First-principles data

HfMo₂N₃ in P-6m2, +2.4% equibiaxial strain in (0001) by PET-MAD-S 1.6 (machine-learned potential) → strain energy 15.71 meV per atom, mean in-plane normal stress in the tension-positive convention 9.537 GPa
Zr₃CN₂ in P-3m1, -1% equibiaxial strain in (0001) by SevenNet-0 (machine-learned potential) → strain energy 3.051 meV per atom, mean in-plane normal stress in the tension-positive convention -3.922 GPa
GeSb₂Se₄, 2D form, under an in-plane biaxial strain of +1.5% by rev-vdW-DF2 → strain energy 2.989 meV per atom, mean in-plane stress (σ_xx + σ_yy)/2 (negative in compression) 1.578 N/m
ordered In₀.₈Ga₀.₂P₀.₂As₀.₈ in R3m, uniaxial strain ∥ [0001]: -1.2% by PET-OMat-S (machine-learned potential) → strain energy 1.084 meV per atom, uniaxial stress (+ tensile, − compressive) -1.066 GPa